formula; space group; method; calculated electronic band gap [eV]
MgCdSe2; P-4m2, tetragonal; DD-r²SCANH with spin-orbit coupling; 3.01